- InNb2C (space group R-3m, no. 166): r2SCAN real part ε1 of the complex permittivity for 633 nm light 4.6, Im(ε) at 633 nm 16
- ZnNiCaSr (space group R3m, no. 160): r2SCAN+rVV10 elastic stiffness C11 62.4 GPa, elastic stiffness C12 32.2 GPa, elastic stiffness C13 14.1 GPa, elastic stiffness C33 36.6 GPa, elastic stiffness C44 7.9 GPa, elastic stiffness C14 2.8 GPa
- GaGe2Bi (space group I-42d, no. 122): r2SCAN+rVV10 real part ε1 of the complex permittivity for 633 nm light 9.3, Im(ε) at 633 nm 14
- BaGeReO6 (space group P312, no. 149): r2SCAN shifted to the HSE06 gap calculated absorption edge offset above Eg 0.18 eV, energy at which direct absorption first reaches 10 per micrometre 2.40 eV, coefficient of direct absorption for 589 nm light 0.00 per μm, ideal solar cell efficiency η (thickness L = 0.5 μm, direct absorption) 15.5 %
- Sc2V3Si4 (space group P41212): r2SCAN shear modulus 112 GPa, tensile modulus 267 GPa, Poisson's ratio (μ) 0.20, mass density 4.42 g cm⁻³, bulk modulus 146 GPa, AU 0.08
- Ta2Ru3Ge2 (space group R3m): r2SCAN energy separation between the two highest valence bands 0.00 eV
- Ga3LaSrO7 (space group Cmm2, no. 35): r2SCAN elastic stiffness C11 208 GPa, elastic stiffness C12 70.3 GPa, elastic stiffness C13 73.4 GPa, elastic stiffness C22 178 GPa, elastic stiffness C23 62.0 GPa, elastic stiffness C33 176 GPa
- ReSm2O5 (space group P4/n, no. 85): r2SCAN electron density-of-states effective mass 1.1 m0, effective density of states in the conduction band at room temperature 2.9e+19 cm^-3, energy of the next conduction band above the lowest one 0.24 eV, effective hole mass 2.6 m0, hole density-of-states effective mass 4.6 m0, VB effective density of states at room temperature 2.5e+20 cm^-3